* adsorbate-free Mo (110) facet, surface Mo atom (bonded to H and 10 Mo, and to 2 C and Ru of the adsorbate; 0.1 Å above the adsorbate-free surface's top heavy atom) beside intact adsorbed (benzene)(1,3-cyclohexadiene)ruthenium, coverage 0.89 per nm²: r²SCAN ΔSCF on r²SCAN+rVV10 geometries (remark: its lab check passed, but had no case like this; partly dissociated, with a bond stretched by over 18%) Mo 3d5/2 core-electron binding energy (CEBE) from EF on a scale anchored to one measured line 228.07 eV, Mo 3d5/2 core-level shift with respect to the substrate line 0.17 eV, Mo 3d5/2 initial-state shift vs. the substrate line 0.27 eV, final-state relaxation term in BE(Mo 3d5/2) − BE(substrate Mo 3d5/2) -0.10 eV